First-principles data

Calculations on Sr2BaSi3O9 (space group #160) with HSE06 hybrid DFT yield an excess enthalpy over a mechanical mixture of R-3m BaSiO3 and R-3m SrSiO3 of 11.44 meV/atom.